Simulation summary

Calculations on adsorbed W(C2H4)Br on W(110) with optB88-vdW//rev-vdW-DF2 (remark: the same calculation in rev-vdW-DF2 missed its lab check) yield a formation energy (reference phases: W(s), HBr(g), CH4(g), H2(g)) of -0.62 eV.

Calculations on Cl_i defect in amorphous Ga-Zn oxide, cation ratio Ga:Zn = 1:5 (three-coordinate chloride site when q = -1, r(Zn–Cl) = 2.36, 2.60 and 2.82 Å, EC − EF = 0, ½Cl2 reference state) with HISS (remark: a learned potential made the glass; not checked against measurements; one site in one model) yield a formation energy at charge -1 of -1.34 eV.

Calculations on Cl_i defect in amorphous In-Ga oxide, cation ratio In:Ga = 3:1 (three-coordinate chloride site when q = -1, r(In–Cl) = 2.43, 2.67 and 2.69 Å, EC − EF = 0, ½Cl2 reference state) with r2SCAN (remark: a learned potential made the glass; not checked against measurements; one site in one model; includes a lasting rearrangement of the glass) yield a formation energy at charge -1 of 0.17 eV.

With RPBE//rev-vdW-DF2, we obtain for ring-closed CH2CHCHCHCHCH adsorbed on the aluminum-terminated (100) face of RuAl (remark: the same calculation in rev-vdW-DF2 missed its lab check) a ΔEf [CH4(g)/H2(g) reference] of 6.87 eV.